First-principles data

When MgAl$_2$O$_4$ spinel (space group No. 227) ((001) biaxial strain, ε$_∥$ = -1.5%, ε$_⊥$ = 0) is calculated with PBEsol, the minimum optical phonon frequency ω$_{min}$ at the Γ point (imaginary modes negative) is 252.9 cm-1, the direction-averaged optical dielectric constant is 3.058, the static refractive index n(0) averaged over directions is 1.749 and the double refraction (n$_e$ − n$_o$) is 0.003. In experiments on unstrained MgAl2O4 (Fd-3m), the electronic permittivity is 2.95 (square of refractive index, labelled sodium D line) and the refractive index is 1.72 (mean index).
When CdMgAuSn (space group No. 216) is calculated with PET-MAD-S 1.6 (machine-learned potential), the minimum optical phonon frequency ω$_{min}$ at the Γ point (imaginary modes negative) is 29.72 cm-1.
When TiSiO$_4$ (space group No. 4) is calculated with MACE-MPA-0 (machine-learned potential), the minimum optical phonon frequency ω$_{min}$ at the Γ point (imaginary modes negative) is 61.17 cm-1.
We ran PBE on ordered Si$_{0.5}$Ge$_{0.5}$O$_2$ (space group No. 65) (+3% strain applied along the [001] axis) and found that its minimum optical phonon frequency ω$_{min}$ at the Γ point (imaginary modes negative) is 194.6 cm-1 and its direction-averaged optical dielectric constant is 4.049.
When Ti$_3$MoAl$_8$ (space group No. 44) is calculated with EAM (force field), the minimum optical phonon frequency ω$_{min}$ at the Γ point (imaginary modes negative) is 64.77 cm-1.
We ran GFN1-xTB (tight binding) on wurtzite InN (space group No. 186) (+0.75% (10-10) biaxial strain) and found that its minimum optical phonon frequency ω$_{min}$ at the Γ point (imaginary modes negative) is 68.28 cm-1.
When Hg$_4$SSe$_2$Te (space group No. 38) is calculated with Stillinger-Weber (force field), the minimum optical phonon frequency ω$_{min}$ at the Γ point (imaginary modes negative) is 43.03 cm-1.
We ran PBEsol on PbSbS$_2$Br (space group No. 12) (+2% strain applied along the [100] axis) and found that its minimum optical phonon frequency ω$_{min}$ at the Γ point (imaginary modes negative) is 19.16 cm-1, its direction-averaged optical dielectric constant is 10.40 and its static refractive index n(0) averaged over directions is 3.225.
We ran PBE on AuInSeTe (space group No. 156) and found that its minimum optical phonon frequency ω$_{min}$ at the Γ point (imaginary modes negative) is 20.68 cm-1.
We ran PBE on ordered Ge$_{0.75}$Si$_{0.25}$ (space group No. 115) and found that its minimum optical phonon frequency ω$_{min}$ at the Γ point (imaginary modes negative) is 81.24 cm-1.
When B2 AlNi (space group No. 221) (+3% (111) biaxial strain) is calculated with PET-MAD-S 1.6 (machine-learned potential), the minimum optical phonon frequency ω$_{min}$ at the Γ point (imaginary modes negative) is 259.2 cm-1.
We ran SevenNet-l3i5 (machine-learned potential) on Sn4SSe7 (space group C2) and found that its minimum optical phonon frequency ω$_{min}$ at the Γ point (imaginary modes negative) is 22.98 cm-1.
When ordered Sc$_{0.8}$Ga$_{0.2}$N (space group No. 139) (in the unit cell of Sc$_4$InN$_5$) is calculated with PET-MAD-S 1.6+D3(BJ) (machine-learned potential), the minimum optical phonon frequency ω$_{min}$ at the Γ point (imaginary modes negative) is -88.51 cm-1.
When ordered InSe$_{0.5}$S$_{0.5}$ (space group No. 164) ((0001) biaxial strain, ε$_∥$ = -4.5%, ε$_⊥$ = 0) is calculated with PBE+D3(BJ), the minimum optical phonon frequency ω$_{min}$ at the Γ point (imaginary modes negative) is 20.89 cm-1.
We ran PET-OMat-S (machine-learned potential) on PdCuSn$_8$ (space group No. 21) and found that its minimum optical phonon frequency ω$_{min}$ at the Γ point (imaginary modes negative) is 48.00 cm-1.
We ran MACE-MPA-0 (machine-learned potential) on NbTiV$_2$O$_8$ (space group No. 44) and found that its minimum optical phonon frequency ω$_{min}$ at the Γ point (imaginary modes negative) is -62.55 cm-1.
We ran r2SCAN on ZnAl$_2$Se$_4$ (space group No. 82) ([001] axis strained by -3%, remaining dimensions unchanged) and found that its minimum optical phonon frequency ω$_{min}$ at the Γ point (imaginary modes negative) is 86.43 cm-1.
We ran MACE-MPA-0 (machine-learned potential) on HfNb$_2$TiSi$_8$ (space group No. 38) and found that its minimum optical phonon frequency ω$_{min}$ at the Γ point (imaginary modes negative) is 104.0 cm-1.
When Pb$_2$ZrSnO$_6$ (space group No. 25) is calculated with MACE-MPA-0 (machine-learned potential), the minimum optical phonon frequency ω$_{min}$ at the Γ point (imaginary modes negative) is -65.30 cm-1.
We ran LDA on TaAs (space group I41md) and found that its minimum optical phonon frequency ω$_{min}$ at the Γ point (imaginary modes negative) is 127.7 cm-1.
We ran MACE-MPA-0 (machine-learned potential) on Pb2AlNbO6 (space group P4/mmm) and found that its minimum optical phonon frequency ω$_{min}$ at the Γ point (imaginary modes negative) is -99.79 cm-1.
We ran PET-OMat-S (machine-learned potential) on MgCdCu$_2$O$_4$ (space group No. 6) and found that its minimum optical phonon frequency ω$_{min}$ at the Γ point (imaginary modes negative) is 55.41 cm-1.
When ReAg$_2$Cl$_6$ (space group No. 148) is calculated with r2SCAN+rVV10 (remark: not the ground state), the minimum optical phonon frequency ω$_{min}$ at the Γ point (imaginary modes negative) is 17.47 cm-1.
We ran revPBE on cubic BaZrO$_3$ (+1.2% strain applied along the [111] axis) and found that its minimum optical phonon frequency ω$_{min}$ at the Γ point (imaginary modes negative) is 84.62 cm-1.
When CoPtCu (space group No. 156) is calculated with EAM (force field), the minimum optical phonon frequency ω$_{min}$ at the Γ point (imaginary modes negative) is 75.38 cm-1.
We ran PBE on Sc$_4$InAlN$_6$ (space group No. 12) (+1% strain applied along the [001] axis) and found that its minimum optical phonon frequency ω$_{min}$ at the Γ point (imaginary modes negative) is 128.7 cm-1.
We ran MACE-MPA-0 (machine-learned potential) on Pb$_3$GeSn$_2$ (space group No. 8) and found that its minimum optical phonon frequency ω$_{min}$ at the Γ point (imaginary modes negative) is 23.24 cm-1.
We ran r2SCAN on NbP (space group I41md) (+1% biaxial strain in the (001) plane) and found that its minimum optical phonon frequency ω$_{min}$ at the Γ point (imaginary modes negative) is 177.8 cm-1.
We ran PET-MAD-S 1.6 (machine-learned potential) on PbAlS$_2$F (space group No. 123) ([001], [100] shear strain component = +4.5%) and found that its minimum optical phonon frequency ω$_{min}$ at the Γ point (imaginary modes negative) is -40.33 cm-1.
When HfSSe (space group No. 156) is calculated with rev-vdW-DF2, the minimum optical phonon frequency ω$_{min}$ at the Γ point (imaginary modes negative) is 107.5 cm-1.
We ran PET-MAD-S 1.6 (machine-learned potential) on RuAl$_2$ (space group No. 70) and found that its minimum optical phonon frequency ω$_{min}$ at the Γ point (imaginary modes negative) is 126.7 cm-1.
We ran PET-OMat-S (machine-learned potential) on Y2ScAlO6 (space group Fm-3m) and found that its minimum optical phonon frequency ω$_{min}$ at the Γ point (imaginary modes negative) is -310.7 cm-1.